According to r2SCAN+rVV10, InAlS2 (C2/c) has a volume of 24.5 A^3/atom.
According to DFT (PBEsol), intermetallic Mg6RhCd2 (P-62m, #189) has an electrical resistivity of a square nanowire 8 nm wide at 300 K of 22.7 μΩ·cm.
According to DFT (r2SCAN), intermetallic CaCd2 (Fd-3m, #227) has a formation enthalpy of -0.35 eV atom⁻¹.
At the hybrid DFT (HSE06) level, the potassium thallium oxide KTlO2 (R-3m, #166) shows a calculated bandgap energy of 2.08 eV.